1. hexagonal N6 Ta5 [P6₃/mcm], Rh interstitial: optB86b-vdW on r2SCAN geometries (remark: not checked against measurements) solution energy of Rh relative to bulk Rh 3.96 eV
2. clean Al(111) single-crystal surface, ordered monolayer of the thiol C4H10S (R-SH → RS* + ½ H2, R = butyl): r2SCAN+rVV10 on rev-vdW-DF2 geometries (remark: not checked against measurements; a thicker slab binds a little more weakly; a small difference, which magnifies errors) reaction energy per additional molecule as coverage goes from 3.63 to 4.15 nm⁻² (negative if favourable) -0.9 eV, reaction energy per additional molecule as coverage goes from 4.15 to 4.84 nm⁻² (negative if favourable) -1.2 eV
3. thermal-mode ALD Ir on Ir(100) (precursor: Ir(CH₂CHCH₂)(CO)₃, co-reactant: NH₃), doses: 10 Pa for 2 s then 100 Pa for 10 s, with 5 s purges: a mean-field microkinetic model on r2SCAN+rVV10//rev-vdW-DF2 (worse than guessing on published processes) (remark: this model missed its lab check; the precursor already loosens a ligand as it lands; the model has no sink for the precursor's carbon, so any that stays limits growth; self-limited growth, with solid C favoured) net Ir gain per ALD cycle at a substrate temperature of 200 °C 0.20 atoms/nm²
4. CHOH adsorbed on Rh(111) precovered with 1.9 (Cp) per nm², 1.57 nm² cell: optB88-vdW//rev-vdW-DF2 (remark: the same calculation in rev-vdW-DF2 missed its lab check on clean surfaces) E_f [CH₄(g)/H₂O(g)/H₂(g) reference] 1.22 eV
5. amorphous ternary oxide containing indium and gallium in a mole ratio of 1 to 5, O atom (bonded to 3 Ga at 1.88 to 1.97 Å), defect-free, quenched sample 4: r2SCAN with semicore states (remark: such values missed their lab check; a learned potential made the glass) ¹⁷O quadrupolar coupling constant C_Q 4.90 MHz
6. amorphous ternary oxide containing indium and zinc in a mole ratio of 1 to 5, H atom (of a hydroxyl; nearest O at 0.982 and 2.87 Å; its O has Zn at 1.98 Å (which has 4 O), Zn at 2.01 Å (4 O), Zn at 2.07 Å (4 O); H at 1.53 Å) at two interstitial H from a split H2 (charge 0; as one H on metal and a hydroxyl; the metals nearest to either H are Zn at 1.7 Å, Zn at 1.7 Å, Zn at 2.3 Å, Zn at 2.4 Å and Zn at 2.6 Å): HSE06 on r2SCAN geometries (remark: such values missed their lab check, which had only other elements; a learned potential made the glass) NQCC C_Q for ²H 0.250 MHz, asymmetry ηQ of the quadrupole coupling tensor 0.06
7. Ru atom at an interstitial site inside a suspended 2H-WS₂ monolayer: dielectric-dependent range-separated hybrid r2SCAN (remark: its charges may be different centres; a charge is only barely stable) most stable charge state for EF at midgap 0.00 e, highest stable charge state 1 e, minimum stable charge state -1 e
8. hydroxylated monoclinic HfO2(-111), with 2.3 terminal OH and 2.3 bridging OH per nm², C atom (in C2CoNO3; bonded to O and Co; one of 2 alike) of the adsorbed product of the step Co(CO)3(NO) → Co(CO)2(NO)* + CO, coverage 0.76 per nm²: PBEsol ΔSCF on r2SCAN+rVV10 geometries (remark: not checked against measurements; the product may have lower forms; less sure, as electrons probably drifted into a level that the hole pulls down) C 1s binding energy shift relative to C bonded to O and Co in gas-phase Co(CO)₃(NO) -1.85 eV
9. adsorbate-free RuAl(110), ordered monolayer of the phosphonic acid C10H6F17O3P (R-PO(OH)2 → RPO3H* + ½ H2, R = 1H,1H,2H,2H-perfluorodecyl), 2.66 molecules per nm², 1 per cell: optB88-vdW on rev-vdW-DF2 geometries (remark: not checked against measurements; r2SCAN+rVV10's magnetism here may be an artefact) SAM formation energy per molecule vs the unfunctionalized surface and gas-phase precursor (negative if exothermic) -3.02 eV
10. elementary step SiFI₂* → SiI₂* + F* on the Si-terminated ZrSi₂(021) surface, axes c < a < b: harmonic transition-state theory on RPBE//rev-vdW-DF2 log₁₀ of the forward rate constant kf (s⁻¹) at 200 °C 3.5, log₁₀ of the forward rate constant kf (s⁻¹) at 300 °C 5.0, log₁₀ of the forward rate constant kf (s⁻¹) at 400 °C 6.1, log10 of the backward rate constant in site⁻¹ s⁻¹ at 300 °C and unit coverages 2.6
11. gaseous SiH(OEt), name: ethoxohydridosilicon: binary-encounter-Bethe (BEB) theory on Hartree-Fock orbitals with an ωB97M-V threshold (remark: this method missed its lab check) total electron-impact ionization cross section at the peak 10.4 Å²
12. hexagonal Ti [P6₃/mmc], vacancy-assisted Li migration, on Ti's site, paired with a vacancy of Ti: r²SCAN (remark: not checked against measurements; a structure wasn't relaxed in its final electronic state) barrier to migration parallel to the (001) plane 0.55 eV, upper bound on the 3D migration barrier 0.68 eV, highest saddle-point energy for solute jumps, relative to the most stable solute–vacancy pair 0.55 eV, solute–vacancy binding enthalpy at 0 K (positive when the pair is bound) 0.15 eV
13. tetragonal Al1 N2 Ti1 [I4₁/amd], P bound to the Ti vacancy, P next to 3 N, one Al atom moved from its own site to a site of Ti, including the vacancy's formation, P taken from PH3 with release of H2, removed Ti referred to the pure element: r2SCAN+rVV10 on rescaled r2SCAN geometries (remark: not checked against measurements) energy of solution ΔE_sol (ZPE not included) 6.25 eV, ΔE_sol (with r2SCAN ZPE correction) 6.08 eV
14. tetragonal As1 Nb1 [I4₁md], free-standing (001) slab, 2.95 nm thick,, 20 atomic layers, unlike faces with the top one Nb-terminated: RPBE on rescaled r2SCAN geometries maximum atomic magnetic moment 1.03 μ_B, lowest signed atom-resolved magnetic moment (positive along the largest moment) -0.03 μ_B, summed site magnetic moments Σm_i per 20-atom cell 1.05 μ_B
15. beta-Ga₂O₃ [C2/m], Ga-site Ag, charge -1, spin 1/2, on the Ga site with 6 O at a mean 2.00 Å, about C1 symmetry, nucleus: O with 3 Ga at 1.85 to 2.04 Å and 1 Ag at 2.25 Å, 2.25 Å from the atom with the most spin: r2SCAN on HSE06 geometries (remark: in a test radical the isotropic part was over 25% off the all-electron value) ¹⁷O Fermi contact term -39.9 MHz, A_dip(¹⁷O) (A∥ = A_iso + 2A_dip) -14.3 MHz
16. sphalerite-type AlN with Sr and Ge occupying 12.5% and 12.5% of the cation sublattice, respectively, stress-free, one quasi-random Al36Sr6Ge6N48 cell: HSE06 on r2SCAN+rVV10 geometries (remark: not checked against measurements) E_VBM − E_VBM(wurtzite), aligned at the anions -0.29 eV, conduction band minimum relative to that of the wurtzite phase, anion-aligned 0.09 eV